| formula | space group | functional | GH [GPa] | Young's modulus (Voigt–Reuss–Hill average) [GPa] |
|---|---|---|---|---|
| Zr2HfCN2 | Imm2 | PET-OMAD-S (machine-learned potential) | 150.5 | 372.1 |